Computed values

When ordered Mg0.25Cd0.5Zn0.25Se (space group P-42m) is calculated with GAM, the effective mass of electrons is 0.11 mₑ.